First-principles data

compound & functional & transition-state Al–Cl bond length for the bond being broken [angstrom] & magnitude of the imaginary vibrational wavenumber at the saddle point, slab kept rigid [cm-1] & net charge on the adsorbate at the saddle point (Bader partitioning) [e] & ZPE(TS) − ZPE(reactant state) [eV] \\
\hline
the reaction Al(CH2CHCH2)Cl* → Al(CH2CHCH2)* + Cl* on Al/Ir-terminated IrAl(110) & rev-vdW-DF2 & 2.69 & 91 & 0.58 & -0.02 \\